{"compound": "Co3V5Y", "space_group": "Pmm2", "method": "DFT-r2SCAN", "atomic volume [Å³ per atom]": 14.2}
{"compound": "IrB", "space_group": "I41md", "method": "the RPA on formation and cohesion (on r2SCAN's orbitals)", "E_f (RPA) [eV/atom]": -0.17, "E_coh (RPA) [eV/atom]": 6.59}
{"compound": "Mg9FeO12H2", "space_group": "P3m1", "method": "r2SCAN+rVV10", "volumetric mass density [g cm⁻³]": 3.53, "energy above the convex hull of competing phases [meV per atom]": 45, "cohesion energy [eV/atom]": 5.06}
{"compound": "VNbSe6", "space_group": "Pm", "method": "r2SCAN+rVV10", "atomic volume [Å³ per atom]": 21.0}
{"compound": "Ti4Fe3Ir2Sb3", "space_group": "R3m", "method": "DFT-r2SCAN", "volumetric mass density [g cm⁻³]": 9.21, "cohesion energy [eV/atom]": 5.04, "electronic DOS g(EF) [per eV per atom]": 0.389}
{"compound": "AlMn4Ti3H", "space_group": "Pmmm", "system": "double counting: fixed, bands: r2scan, kelvin: 600", "method": "r2SCAN+DMFT at 600 K with a fixed double counting", "magnetic-ion character at the poorer band edge in DMFT, set to 0 if gapless or if a wide band determines the gap [%]": 0.00}
{"compound": "(10-17)-oriented CoYSi2 surface", "space_group": "R-3m", "system": "non-spin-polarized", "method": "DFT-r2SCAN", "surface formation energy [J m⁻²]": 1.62}
{"compound": "Sn2Ga2O3", "space_group": "C2/m", "method": "r2SCAN+rVV10", "volumetric mass density [g cm⁻³]": 6.56, "energy above the convex hull of competing phases [meV per atom]": 61, "cohesion energy [eV/atom]": 4.55, "electronic DOS g(EF) [per eV per atom]": 0.16}
{"compound": "Ag2MgGeS4", "space_group": "Pmn21", "method": "derived from DFT (r2SCAN)", "r²SCAN bandgap before the G₀W₀ correction [eV]": 1.53}
{"compound": "NbZrBaSe5", "space_group": "P-1", "method": "DFT-r2SCAN", "remark": "the magnetic order is undecided", "largest atomic magnetic moment [μB]": 0.50, "saturation magnetisation μ_0M_s [T]": 0.01, "Fermi-level spin polarization magnitude [%]": 31, "E(lowest non-FM order) − E(FM) [meV per magnetic atom]": 0.0}
{"compound": "Rh2CoSi2", "space_group": "P-3m1", "method": "DFT-r2SCAN", "magnetic moment [μ_B/atom]": 0.00}
{"compound": "Zn2OsMn4TcC", "space_group": "Pmmm", "method": "r2SCAN with spin-orbit coupling, self-consistent", "K (self-consistent r2SCAN+SOC) [MJ/m³]": 5.48, "MAE per magnetic atom (r2SCAN, self-consistent) [meV]": 0.994}